Q: What does r²SCAN give for the bound Cl–vacancy pair, with the vacancy on the Nb site, in trigonal diniobium nitride [P-31m] (Cl coordinated by 5 Nb and 4 N) (remark: not checked against measurements; the lowest interstitial has a host atom off its site, which may take a high barrier to reach; in the undisturbed crystal it would dissolve less, bind to vacancies more strongly and perhaps move faster)?
A: The binding energy of interstitial Cl to the vacancy (positive if they attract, without zero-point energy) is 3.79 eV and the binding energy of interstitial Cl to the vacancy (positive if they attract, with zero-point energy) is 3.81 eV.